{"compound": "SrNb0.25V0.75O3", "space_group": "Pm-3m", "system": "disordered solid solution", "method": "r2SCAN+U", "formation energy from the elements [eV per atom]": -3.1}